formula  system  method  remark  result
amorphous In-Ga-Zn oxide (In:Ga:Zn = 2:1:2)  In atom (neighbours O at 2.12, 2.14, 2.20 and 2.38 Å; H at 1.74 Å; nearest metal Zn at 3.10 Å; 1.74 Å from the defect) at an O vacancy holding one H (charge -1; as H on metal; the missing O was bonded to 3 In; nearest metals In at 2.1 Å, In at 2.1 Å, In at 2.2 Å, Ga at 3.3 Å and In at 3.3 Å)  LAK on r2SCAN geometries  such values missed their lab check, which had only other elements; a learned potential made the glass; metals trap two of the electrons, and in HSE06 such forms are almost never as stable as charge +1  C_Q (e²qQ/h) of ¹¹⁵In 255 MHz; EFG asymmetry parameter η 0.84
InGaZnO4 (amorphous, low density, 4.75 g/cm³)  In atom (bonded to 5 O; 3.84 Å from the defect) at an O vacancy (charge 0; the missing O was bonded to 2 In and 1 Ga; nearest metals Ga at 1.9 Å, In at 1.9 Å, In at 2.4 Å, Zn at 3.3 Å and Zn at 3.4 Å)  r²SCAN  such values missed their lab check, which had only other elements; a learned potential made the glass; the structure isn't a minimum in HSE06; the sign means little, as η is near 1  C_Q (e²qQ/h) of ¹¹⁵In 255 MHz; EFG asymmetry parameter η 0.92
amorphous In-Ga-Zn oxide (In:Ga:Zn = 4:1:1)  In atom (bonded to 5 O at 2.04 to 2.24 Å), defect-free, quenched sample 3  r²SCAN  such values missed their lab check, which had only other elements; a learned potential made the glass  C_Q (e²qQ/h) of ¹¹⁵In 224 MHz; EFG asymmetry parameter η 0.85
amorphous 1:3:2 indium-gallium-zinc oxide  In atom (bonded to 5 O; 2.66 Å from the defect) at an O vacancy (charge +2; the missing O was bonded to 2 In, 1 Ga and 1 Zn; nearest metals Ga at 2.1 Å, In at 2.3 Å, Zn at 2.5 Å, In at 2.7 Å and Ga at 3.6 Å)  LAK on r2SCAN geometries  such values missed their lab check, which had only other elements; a learned potential made the glass; includes a lasting rearrangement of the glass  C_Q (e²qQ/h) of ¹¹⁵In 422 MHz